Task: estimate the r2SCAN with a full core hole result for an O atom (neighbours In at 2.16 Å (which has 5 O), In at 2.17 Å (6 O), In at 2.28 Å (4 O), In at 2.59 Å (5 O); 3.4 Å from the defect) at an O vacancy (charge 0; the missing O was bonded to 2 In and 2 Ga; nearest metals In at 2.1 Å, In at 2.1 Å, Ga at 2.1 Å, Ga at 2.4 Å and In at 3.5 Å) in amorphous In-Ga-Zn oxide (In:Ga:Zn = 3:2:1) (1 eV broadening, energy scale calibrated to ZnO's measured peak) (remark: not checked against measurements; a learned potential made the glass).
Answer: cross section at the 1st of 3 maxima in the O K-edge NEXAFS spectrum 0.69 Mb, O K-edge absorption cross section at the 2nd of 3 peaks 0.97 Mb and O K-edge XANES peak cross-section (peak 3 of 3) 0.35 Mb

Q: What does rev-vdW-DF2 give for the dissociation of adsorbed SiH$_{4}$ into adsorbed SiH$_{3}$ and H on CO-precovered Ni/Si-terminated NiSi(111) (8.6 CO/nm²) (lateral cell area: 1.16 nm²) (remark: the surface itself rearranges; the layer rearranges into a higher form than its reference, and a lower one may exist; the barrier may be too low, as DFT didn't follow the whole path)?
A: The breaking Si-H bond distance at the TS is 1.94 Å, the abs(ν$_{imag}$) at the TS, rigid slab is 271 cm⁻¹, the q$_{ads}$(TS), net Bader charge is 0.11 e and the ΔZPE‡ (forward) is -0.03 eV.

Q: What does r2SCAN on r2SCAN+rVV10 geometries give for a surface Al atom (bonded to 3 O, and to Cl of the adsorbate; 0.3 Å below the adsorbate-free surface's top heavy atom) beside intact adsorbed SiH2Cl2 on bare amorphous Al2O3 (coverage 0.90 per nm²) (remark: one small patch, and a learned potential made the glass; at best metastable, as a reacted form is lower)?
A: The initial-state Bader charge of Al (no core hole) is 2.45 e and the Al Bader charge (core-hole state, incl. hole charge) is 2.86 e.

Task: estimate the r2SCAN+rVV10 result for the etch step (*Si)SiF3 + Br(g) → *Si• + SiBrF3(g) (Br• breaking the last Si-Si back bond; once the site has reacted with 2 F2) on Si(111) capped by a monolayer of F, one on each topmost Si (A = 1.15 nm² per surface cell) (remark: this method missed its lab check on barriers; an adsorbed atom starts beneath the surface; semilocal DFT tends to lower or remove radicals' barriers).
Answer: activation energy E$_{a}$, referenced to the adsorbed state 0.27 eV, activation energy of the reverse reaction, measured from the adsorbed products 2.67 eV and effective activation energy E$_{a}$,eff (largest uphill climb from any state to a later one, desorption included) 0.41 eV

Q: What does HSE06 ΔSCF on r2SCAN+rVV10 geometries give for an O atom (bonded to C; accepting an H bond from O; one of 5 alike) of intact adsorbed Mo(CO)6 on hydroxylated m-HfO$_{2}$($\bar{1}$11) with 2.3 terminal OH, 2.3 bridging OH and 2.3 H$_{2}$O per nm² (adsorbed at a surface density of 0.76 × 10¹⁴ per cm²) (remark: its lab check passed, but had no case like this)?
A: The O 1s binding energy (referenced to the vacuum level of the adsorbate-free surface, calibrated to one measured line) is 539.35 eV and the O 1s core-level shift with respect to the substrate line is 4.62 eV.

Task: estimate the HSE06-D3(BJ) on r2SCAN+rVV10 geometries result for a bilayer of GaSe-type GaInS2 (S-Ga-In-S from the bottom) in AbbA CaaC stacking (site order: bottom to top, uppercase = anion) (remark: not checked against measurements).
Answer: electrostatic potential offset between vacuum plateaus (top minus bottom) -836.7 mV

Q: What does optB86b-vdW give for a bilayer of ZrSSe (Se-Zr-S from the bottom) on ZrSSe (S-Zr-Se from the bottom) in AbC BcA stacking (sites lettered from the bottom, anions in capitals) (remark: not checked against measurements; sensitive to the choice of valence shells)?
A: The total energy referenced to the AbC AbC stacking order is 34.42 meV per unit cell and the vertical separation between the closest atomic planes of neighboring layers is 3.171 Å.

Task: estimate the ωB97M-V//ωB97X-D3(BJ) result for gaseous Cr(C6H6)⁻ (sextet, in loosely held pieces, anion of: (benzene)chromium).
Answer: electronic energy of the octet relative to the sextet 1.07 eV

Task: estimate the r2SCAN+rVV10 result for the reaction Cl* + H* → HCl(g) (recombinative desorption) at two bonded surface atoms (In-Cl and Sb-H) on otherwise adsorbate-free InSb(110) surface (lateral cell area of 1.80 nm²).
Answer: d(Cl–H) at the TS (bond formed) 1.72 Å, TS bond length of the Sb–H bond that is cleaved 1.95 Å, TS bond length of the In–Cl bond that is cleaved 2.60 Å and lower limit of the transition-state imaginary frequency 564 cm⁻¹

Task: estimate the PBEsol on HSE06 geometries result for a Ti$_\text{C}$ center in diamond (C) (charge +1, spin 1/2, about C1 symmetry, nucleus: C with 3 C at 1.46 to 1.53 Å and 1 Ti at 1.81 Å, 1.81 Å from the atom with the most spin, the higher in isotropic coupling's size of 2 such).
Answer: ¹³C Fermi contact term a 6.57 MHz, dipolar part of the ¹³C hyperfine interaction, (A∥ − A$_{iso}$)/2 13.1 MHz and Voronoi atomic spin population ρ 0.101 electrons

Task: estimate the r2SCAN+rVV10 result for ZrCl$_{4}$/SrO-terminated tetragonal SrTiO$_{3}$(001) (clean) (non-dissociative adsorption, θ = 0.83 nm⁻²) (remark: not checked against measurements; the real surface's reconstruction is left out; a bond of the surface opens).
Answer: adsorption energy E$_{ads}$ (negative = exothermic) -4.58 eV

Q: What does harmonic transition-state theory on RPBE//rev-vdW-DF2 give for the reaction HCHO* → HCO* + H* on Mo(110) precovered with 3.6 PF3 per nm² (1.12 nm² cell)?
A: The decadic logarithm of the forward rate coefficient in s⁻¹ at 200 °C is 10.8, the decadic logarithm of the forward rate coefficient in s⁻¹ at 300 °C is 11.3, the decadic logarithm of the forward rate coefficient in s⁻¹ at 400 °C is 11.6 and the log10(k$_{rev}$/s⁻¹) at 300 °C, per site at unit coverages is 6.4.

Task: estimate the r2SCAN on HSE06 geometries result for the (F$_\text{O}$–Y$_\text{Ge}$) defect complex in alpha-quartz GeO$_{2}$ (P3$_{1}$21, No. 152) (charge -1, spin 1/2, about C1 symmetry, nucleus: O with 2 Ge at 1.73 to 1.78 Å, 1.78 Å from the atom with the most spin) (remark: this charge is never the stable one; in a test radical the isotropic part was over 25% off the all-electron value).
Answer: isotropic hyperfine parameter a for ¹⁷O -62.4 MHz and A$_{dip}$(¹⁷O) (A∥ = A$_{iso}$ + 2A_dip) -8.29 MHz

Task: estimate the r²SCAN result for Sn at the (11$\bar{2}$4)[1$\bar{1}$00] symmetric tilt grain boundary of hcp Ru (replacing the most tightly squeezed ruthenium atom, one solute atom for every 0.65 nm²) (remark: this method missed its lab check).
Answer: E$_{seg}$ relative to a substitutional site in bulk Ru (negative if bound) -0.03 eV

Q: What does RPBE give for hydrogen diffusion along the CSL heterointerface of Cu(111) and N-terminated TaN(0001) in the WC structure (4:3 heterointerface supercell, azimuthal angle 30°, misfit strain of -0.6% and -0.6% accommodated in TaN) (remark: the same calculation in r2SCAN missed its lab check; an idealized interface)?
A: The H_i migration barrier, [$\bar{1}$01] direction is 0.31 eV and the H_i migration barrier, [1$\bar{2}$1] direction is 0.31 eV.

Q: What does r2SCAN molecular dynamics give for the recoil ejection of OH from the surface of hydroxylated wurtzite ZnO(0001), with 5.6 bridging OH per nm² (4.499 eV center-of-mass recoil of OH along the outward normal, with its O atom 0.96 Å below the highest atom and 3 O-Zn bonds to the substrate, cell area 1.08 nm², T = 0 K, one trajectory)?
A: The maximum atomic displacement in the slab as the OH clears the surface is 0.31 Å.